Computed values

When Ni in place of one Mo atom 1.2 Å below the Si-terminated hexagonal MoSi2(10-11) surface is calculated with rev-vdW-DF2, the height of Ni above the clean surface's top atoms is -1.46 Å, the displacement of Ni from the lattice site is 0.33 Å, the distance from Ni to the nearest Si is 2.34 Å, the Bader charge of Ni is -0.41 e and the largest displacement of a host atom is 0.86 Å.
We ran rev-vdW-DF2 on Ni in place of one Ti atom 4.2 Å below the Si-terminated C49-TiSi2(021) surface (axes a < c < b) (remark: the real surface would probably be partly covered by its own adatoms) and found that its height of Ni above the clean surface's top atoms is -4.06 Å, its displacement of Ni from the lattice site is 0.57 Å, its distance from Ni to the nearest Si is 2.29 Å, its Bader charge of Ni is -0.40 e and its largest displacement of a host atom is 0.17 Å.